Formula, Case, Method, Remark, Result
otherwise H-passivated 4H-SiC(11-20), "reaction SiH2(g) → SiH2* (addition to dangling bonds; the Si atom bridges the two sites) at two bonded surface atoms (bare Si and bare C), in-plane supercell area 1.07 nm²", r2SCAN+rVV10, a structure isn't fully relaxed, ZPE(product) − ZPE(separated reactants) 0.20 eV
"Si(100)-(2×1), with one H on each dimer atom", "etch step (*Si)2(*SiH)SiF + HF(g) + HF(g) → (*Si)2SiF2 + *SiH2 + HF(g) (HF breaking the Si-Si dimer bond, with a second HF as the proton's relay), 1.18 nm² cell", r2SCAN+rVV10, other bonds change too; the product probably lies well above its usual form, ZPVE correction to ΔE_rxn (separated products relative to separated reactants) -0.03 eV
uncovered Ru(0001) surface, "reaction MoCl3* → MoCl2* + Cl* (further dissociation; following MoCl5 → MoCl4* + Cl* and then MoCl4* → MoCl3* + Cl*; the grafted Mo is bonded to four Ru of the surface), in-plane supercell area 1.01 nm²", r2SCAN+rVV10, other bonds change too; the initial surface has a lower form, ΔE_ZPE of the reaction 0.02 eV
W(110) with 0.9 F per nm² on its terrace, "etch step *W + *F → WF(g) (the W is an adatom, and takes F from the terrace), 1.13 nm² cell", r2SCAN+rVV10, the open-shell product is less sure, zero-point correction to the reaction energy to the separated products -0.04 eV
Nb(110) with 0.8 Br per nm² on its terrace, "etch step *NbBr3 + *Br → NbBr4(g) (the Nb is an adatom, and takes Br from the terrace), 1.23 nm² cell", r2SCAN+rVV10, the open-shell product is less sure, zero-point correction to the reaction energy to the separated products -0.02 eV
β-Si3N4(0001) with 6.0 NH2 and 6.0 NH per nm², "etch step (*N)2SiF2 + F2(g) → (*N)SiF3 + *NF (F2 breaking the Si-N back bond; once the site has reacted with 1 HF; the site also has a dative bond to *NH2), 1.50 nm² cell", r2SCAN+rVV10, -, ZPVE correction to ΔE_rxn (product relative to separated reactants) 0.06 eV
amorphous TiO2 network, "reaction Ti-O + HF → Ti-F + H-O of one molecule with one Ti-O bond, one bond chosen for a low-lying TS, d(Ti–O) = 1.88 Å, ∠Ti–O–Ti = 94° and 131° from this bond, 6 O on the attacked Ti, 3 Ti on the leaving O", r2SCAN+rVV10, a learned potential made the glass; other bonds change too; the attacked bond doesn't fully break, zero-point energy correction to the reaction energy (relative to the free gas and the empty glass) 0.11 eV
hydrogenated amorphous SiCN with 39 atomic percent hydrogen (simulated as Si36N22C28H54), "reaction Si-N + H2S → Si-SH + H-N of one molecule with one Si-N bond, attack on Si with 2 N and 2 C neighbours at one 1.77 Å bond selected for a low-lying transition state, the departing N having 1 H and 2 Si neighbours at 116° and 118° to the bond", r2SCAN+rVV10, the glass is a bond-switching model; the attacked bond doesn't fully break, zero-point energy correction to the reaction energy (relative to the free gas and the empty glass) 0.20 eV
Si28B6P4O75 model of BPSG with three B and two P for every 14 Si, "reaction Si-O + NH3 → Si-NH2 + H-O of one molecule with one Si-O bond, attack on Si bonded to 4 O, cleaving one typical 1.64 Å bond to O that bridges 2 Si at 128°", r2SCAN+rVV10, the glass is a bond-switching model, zero-point energy correction to the reaction energy (relative to the free gas and the empty glass) 0.07 eV
otherwise H-covered Si(001)-2×1, "reaction GaCl3(g) → GaCl2* + Cl* (dissociative adsorption; GaCl2 goes to the Ge atom and Cl to the Si atom) at neighbouring atoms of two dimers in one row (bare Si and bare Ge), 2.36 nm² cell", r2SCAN+rVV10, -, ZPE(product) − ZPE(separated reactants) 0.03 eV
Co(0001) with 1.2×10¹⁴ Cl/cm² on its terrace, "etch step *Co + *Cl → CoCl(g) (the Co is an adatom, and takes Cl from the terrace), 0.84 nm² slab cell", r2SCAN+rVV10, the open-shell product is less sure, zero-point correction to the reaction energy to the separated products -0.03 eV
silicon-rich amorphous SiN:H network in which H makes up 13% of the atoms (Si52N56H16 cell), "reaction Si-N + HF → Si-F + H-N of one molecule with one Si-N bond, attack at the Si of one SiN4 unit, 1.75 Å bond taken as typical, leaving N shared by 3 Si at 118° and 127° to this bond", r2SCAN+rVV10, the glass is a bond-switching model; the attacked bond doesn't fully break, zero-point energy correction to the reaction energy (relative to the free gas and the empty glass) 0.14 eV
Re(0001) with 1.0 F per nm² on its terrace, "etch step *ReF5 + *F → ReF6(g) (the Re is an adatom, and takes F from the terrace), 1.05 nm² cell", r2SCAN+rVV10, the open-shell product is less sure, zero-point correction to the reaction energy to the separated products 0.01 eV
amorphous InGaZnO4 with a surface OH concentration of 6.9 per nm², "reaction O-H* + O-Si(SiCl3)Cl2* → (O)2Si(SiCl3)Cl* + HCl (later ligand exchange; following O-H* + Si2Cl6 → O-Si(SiCl3)Cl2* + HCl; the grafted Si is bonded to one O of the surface; SiCl3 = trichlorosilyl), in-plane supercell area 1.16 nm²", r2SCAN+rVV10, may be largely strain; one patch of a glass that a learned potential made, zero-point energy correction to the reaction energy to the separated products -0.11 eV
amorphous SiOCN with 11% H (modelled as Si40O40N18C10H14), "reaction Si-N + HF → Si-F + H-N of one molecule with one Si-N bond, at one 1.73 Å bond picked for a low transition state, with the attacked Si bonded to 2 O, 1 N and 1 C, and the leaving N to 3 Si at angles of 107° and 135° to the bond", r2SCAN+rVV10, the glass is a bond-switching model; the attacked bond doesn't fully break, zero-point energy correction to the reaction energy (relative to the free gas and the empty glass) 0.14 eV
amorphous SiO2 with 4.1 OH per nm², "reaction O-H* + O-Ru(EtCp)* → (O)2Ru* + EtCpH (later ligand exchange; following O-H* + Ru(EtCp)(dmpd) → O-Ru(EtCp)* + Hdmpd; the grafted Ru is bonded to one O and one OH of the surface; dmpd = 2,4-dimethylpentadienyl), 1.45 nm² cell", r2SCAN+rVV10, may be largely strain; one patch of a glass that a learned potential made, zero-point energy correction to the reaction energy to the separated products -0.07 eV
"hydroxylated Al2O3(0001) facet (alpha phase, bridge-site OH at 15.3 per nm²)", "etch step *Al + *OH + HCl(g) + H2O(g) → *Al-Cl + H2O(g) + H2O(g) (HCl turning OH into H2O, with H2O as the proton's relay), 1.37 nm² slab cell", r2SCAN+rVV10, -, ZPVE correction to ΔE_rxn (separated products relative to separated reactants) 0.01 eV
β-ZrF4(100), "ligand transfer F* + BCl3 → Cl* + BFCl2, which hands Cl to a top Zr atom (originally bonded to 6 F; already with 2 Cl in place of as many F), 1.54 nm² cell", r2SCAN+rVV10, other bonds change too, ZPVE correction to ΔE_rxn (separated products relative to separated reactants) 0.02 eV
bare rutile SnO2(110), "etch step HBr(g) → Br (on 1 Sn) + H (on 1 O) (HBr splitting its H-Br bond, starting over Sn and O), 1.29 nm² cell", r2SCAN+rVV10, sensitive to the slab's thickness, ZPE correction to ΔE_rxn (product relative to separated reactants) 0.16 eV
"aminated monoclinic HfO2(001), with 3.8 bridging NH2 and 3.8 bridging OH per nm²", "etch step *Hf + *OH + HF(g) + NH3(g) → *Hf-F + H2O(g) + NH3(g) (HF turning OH into H2O, with NH3 as the proton's relay), 1.06 nm² cell", r2SCAN+rVV10, "other bonds change too; the surface is metastable, as it has a lower form", ZPVE correction to ΔE_rxn (separated products relative to separated reactants) 0.00 eV
amorphous Si4O5N2 network, "reaction Si-O + NH3 → Si-NH2 + H-O of one molecule with one Si-O bond, local geometry of one site picked for low-energy transition and final states: 1.67 Å bond from the attacked Si (3 O and 1 N ligands) to the leaving O (bound to 2 Si, 91° apart)", r2SCAN+rVV10, a learned potential made the glass; other bonds change too, zero-point energy correction to the reaction energy (relative to the free gas and the empty glass) 0.14 eV
pristine NiO(100) surface, "ligand transfer O* + SOCl2 → O-SOCl* + Cl*, which hands Cl to a top Ni atom (originally bonded to 5 O), 1.38 nm² slab cell", r2SCAN+rVV10, -, ZPVE correction to ΔE_rxn (product relative to separated reactants) 0.05 eV
amorphous AlN network, "reaction Al-N + HBr → Al-Br + H-N of one molecule with one Al-N bond, one Al–N bond (1.86 Å, chosen for a low saddle-point energy), Al under attack 4-fold coordinated by N, leaving N 4-fold by Al at 86°, 107° and 162° to the bond", r2SCAN+rVV10, a learned potential made the glass; other bonds change too; the molecule falls apart with no barrier; the attacked bond doesn't fully break, zero-point energy correction to the reaction energy (relative to the free gas and the empty glass) 0.16 eV
clean Ge(001)-2x1, "reaction SnCl4(g) → SnCl3* + Cl* (dissociative adsorption; the two halves go to neighbouring atoms of two dimers in one row) at whichever two nearby dimer atoms give the lowest path (bare Ge and bare Ge), in-plane supercell area 2.56 nm²", r2SCAN+rVV10, -, ZPE(product) − ZPE(separated reactants) 0.02 eV
clean Bi-terminated Ge(001)-(2×1), "reaction 2 Bi (top layer) → Bi2(g) + a dimer vacancy (desorption of a group V dimer) at the two atoms of one dimer (bare Bi and bare Bi), in-plane supercell area 2.56 nm²", r2SCAN+rVV10, for the first to leave a perfect terrace, zero-point energy correction to the reaction energy to the separated products -0.05 eV
pristine GaN(10-10) surface, "reaction MoO2Cl2 → MoO2Cl* + Cl* (dissociative adsorption), in-plane supercell area 0.99 nm²", r2SCAN+rVV10, -, ZPE(product) − ZPE(separated reactants) 0.02 eV
"α-AlF3(01-12), six-coordinated site", "ligand transfer F* + SiCl4 → Cl* + SiFCl3, which hands Cl to a top Al atom (originally bonded to 6 F; already with 1 Cl in place of as many F), 1.92 nm² slab cell", r2SCAN+rVV10, the product has a lower form, ZPVE correction to ΔE_rxn (separated products relative to separated reactants) -0.01 eV
"clean Ge(001)-2×1, with its top layer of Sb", "reaction 2 Sb (top layer) → Sb2(g) + a dimer vacancy (desorption of a group V dimer) at the two atoms of one dimer (bare Sb and bare Sb), 2.56 nm² cell", r2SCAN+rVV10, for the first to leave a perfect terrace, zero-point energy correction to the reaction energy to the separated products -0.06 eV
hydroxylated bixbyite In2O3(111) (3.4 bridging OH nm⁻²), "reaction O-InMe2* + O → O-InMe(CH2)* + OH (hydrogen abstraction by a radical; following O-H* + InMe3 → O-InMe2* + CH4; the grafted In is bonded to one O and one OH of the surface), in-plane supercell area 1.78 nm²", r2SCAN+rVV10, -, ZPE(separated products) − ZPE(separated reactants) -0.13 eV
"clean Si(001)-2×1, strained by −3.0% in its plane", "reaction Ga (adatom) + Si (top layer) → Ga (top layer) + Si (adatom) (an adatom's exchange into the top layer), 2.22 nm² cell", r2SCAN+rVV10, a bare dimer is flat rather than buckled in some state, ΔE_ZPE of the reaction -0.01 eV
clean Si(001)-2x1, "reaction N (adatom) + Si (top layer) → N (top layer) + Si (adatom) (an adatom's exchange into the top layer), in-plane supercell area 2.36 nm²", r2SCAN+rVV10, a bare dimer is flat rather than buckled in some state, ΔE_ZPE of the reaction -0.03 eV
otherwise clean GaAs(001)-β2(2×4) surface, "reaction AsH2* + H* → AsH* + H2(g) (elimination from an adsorbed fragment; the group's H leaves with the other site's H) at a threefold atom at the trench's edge and the dimer atom that it bears (Ga-AsH2 and As-H), in-plane supercell area 2.55 nm²", r2SCAN+rVV10, the path's product lies well above the lowest, zero-point energy correction to the reaction energy to the separated products -0.17 eV